DFT results

When an ordered monolayer of the phosphonic acid C8H19O3P (R-PO(OH)2 → RPO3H* + H*, R = octyl, H* on a surface anion) on bare (0001) surface of α-Al2O3 (1-molecule cell, 5.11 molecules/nm²) is calculated with rev-vdW-DF2 (remark: this kind of calculation missed its lab check; such tilts were far too large; protons moved, so the layer isn't quite the equation's product; includes a rearrangement of the surface), the tilt angle of the tails relative to the surface normal is 33 deg.
We ran rev-vdW-DF2 on an ordered monolayer of the thiol C4H10S (R-SH → RS* + ½ H2, R = butyl) on pristine (110) facet of W (1-molecule cell, 3.54 molecules/nm²) (remark: this kind of calculation missed its lab check; such tilts were far too large) and found that its tilt angle of the tails relative to the surface normal is 60 deg.
When an ordered monolayer of the thiol C10H5F17S (R-SH → RS* + ½ H2, R = 1H,1H,2H,2H-perfluorodecyl) on pristine (100) facet of Cu (1-molecule cell, 3.16 molecules/nm²) is calculated with rev-vdW-DF2 (remark: this kind of calculation missed its lab check; without the metal adatoms that real thiolates bind; such tilts were far too large), the tilt angle of the tails relative to the surface normal is 43 deg.
When an ordered monolayer of the carboxylic acid C13H26O2 (R-COOH → RCOO* + ½ H2, R = dodecyl) on pristine (0001) facet of Ru (1-molecule cell, 3.97 molecules/nm²) is calculated with rev-vdW-DF2 (remark: this kind of calculation missed its lab check; such tilts were far too large), the tilt angle of the tails relative to the surface normal is 46 deg.